Computed values

According to DFT (r2SCAN), an In atom (with a share of the trapped electrons; neighbours O at 2.18, 2.19, 2.24 and 2.33 Å; nearest metal In at 3.14 Å; 2.86 Å from the defect) at interstitial H (charge -1; as a hydroxyl; nearest metals Zn at 2.3 Å, In at 2.5 Å, In at 2.7 Å, In at 2.8 Å and In at 2.9 Å) in amorphous In-Zn oxide (In:Zn = 2:1) (remark: a learned potential made the glass; it may ionize in a larger cell; metals trap two of the electrons, and in HSE06 such forms are almost never as stable as charge +1) has an increase in s-electron count within the atomic sphere relative to the same atom without the defect of 0.11.